Calculated properties

DD-r²SCAN + one-dimensional multiphonon theory with HSE06 coupling predicts that a cadmium dopant on a hafnium site in monoclinic HfO2 in P2_1/c (spin-polarized, total moment 1 μB at charge state -1 and 0 μB at charge state -2) (remark: one charge is never the lowest (negative U); the host also self-traps holes; from an extrapolated curve; other routes probably dominate; such values missed their lab check badly, and real capture can be far faster) has a direct multiphonon capture cross-section at 300 K (hole capture at charge -2) of 2.9e-16 cm².